sodium gadolinium chloride Na3GdCl6 (P2_1/c) / r²SCAN+rVV10 (remark: the crystal is unstable) / energy of hydrolysis to HCl: -0.17 eV per H₂O